r2SCAN meta-GGA run on AlH3 [R-3c, rhombohedral] finished: mass per unit volume = 1.49 g/cm³, cohesive energy Ec = 2.72 eV per atom [experiment: density = 1.42 g/cm³, cohesive energy = 2.67 eV per atom]
r2SCAN+rVV10 run on Al2Te5 [C2/m, monoclinic] finished: mass per unit volume = 5.05 g/cm³, energy above the convex hull of competing phases = -8 meV/atom, cohesive energy Ec = 3.24 eV per atom